Simulation summary

formula	space group	case	functional	result
orthorhombic Mo1 Nb1	Cmmm	-	WC	average DOS within approximately ±0.2 eV of the Fermi level 0.625 states/eV per atom; average band velocity magnitude at EF 7.527 10⁵ m/s
monoclinic Ca1 P4 Sr1 Zn4	C2/m	(010) surface plane, 6.0 Å film	HSE06@PBE	VBM depth below vacuum 4.5 eV